{"formula": "MoCl4 adsorbed on Mo(110) precovered with 5.3 H per nm²", "case": "1.12 nm² cell", "xc": "optB88-vdW//rev-vdW-DF2", "remark": "the same calculation in rev-vdW-DF2 missed its lab check on clean surfaces; it may split as it lands; an adsorbed state may be short-lived", "change in E_ads with respect to the pristine surface (positive = less strongly bound) [eV]": 0.01}
{"formula": "CH3OH/Ru(10-15) with 1.8 preadsorbed C6H5C2H5 per nm²", "case": "1.69 nm² cell, PhEt: ethylbenzene", "xc": "r²SCAN+rVV10//rev-vdW-DF2", "remark": "the same calculation in rev-vdW-DF2 missed its lab check on clean surfaces; the clean surface's cell may differ in width", "change in E_ads with respect to the pristine surface (positive = less strongly bound) [eV]": 0.41}
{"formula": "NH3 adsorbed on the Rh(111) surface with 1.9 preadsorbed EtCp ligands per nm²", "case": "periodic surface cell of 1.57 square nanometres", "xc": "rev-vdW-DF2", "remark": "this method missed its lab check on clean surfaces; the clean surface's cell may differ in width", "change in E_ads with respect to the pristine surface (positive = less strongly bound) [eV]": 0.43}